Computed values

monoclinic Ti$_4$Ni$_4$GeSi$_3$ in Pm, monoclinic, under uniaxial strain of +1% in the [100] direction by PET-OMat-S (machine-learned potential) → strain energy 0.722 meV atom⁻¹, uniaxial normal stress (compression negative) 1.735 GPa
trigonal In$_4$NAs$_3$ in P3m1, trigonal, +3% [0001] uniaxial strain, lateral dimensions fixed by SevenNet-l3i5 (machine-learned potential) → strain energy 7.719 meV atom⁻¹, uniaxial normal stress (compression negative) 3.128 GPa
tetragonal PuGa in I4/mmm, tetragonal, under uniaxial strain of +1.5% in the [110] direction by SevenNet-0 (machine-learned potential) (remark: doubtful) → strain energy 1.394 meV atom⁻¹, uniaxial normal stress (compression negative) 1.291 GPa
orthorhombic LaAuZn$_2$Si in Imm2, orthorhombic, +2.4% [100] uniaxial strain, lateral dimensions fixed by PET-MAD-S 1.6 (machine-learned potential) → strain energy 4.510 meV atom⁻¹, uniaxial normal stress (compression negative) 3.134 GPa
orthorhombic K$_2$SI$_3$Br$_3$ in Fmm2, orthorhombic, biaxial ε$_∥$ = +0.8%, (001) plane by r²SCAN → strain energy 0.213 meV atom⁻¹, mean biaxial stress (tension positive) 0.138 GPa
orthorhombic Ba$_3$Ge$_2$Si$_2$ in Immm, orthorhombic, biaxial ε$_∥$ = +1.5%, (001) plane by PET-OMAD-S (machine-learned potential) → strain energy 2.755 meV atom⁻¹, mean biaxial stress (tension positive) 1.015 GPa
cubic KSbF$_6$ in Fm-3m, cubic, under uniaxial strain of +0.5% in the [001] direction by GGA-PBEsol → strain energy -0.061 meV atom⁻¹, uniaxial normal stress (compression negative) 0.197 GPa
tetragonal La$_3$Mg$_4$Lu in P4/mmm, tetragonal, biaxial ε$_∥$ = +1.5%, (001) plane by MACE-MPA-0 (machine-learned potential) → strain energy 1.954 meV atom⁻¹, mean biaxial stress (tension positive) 0.718 GPa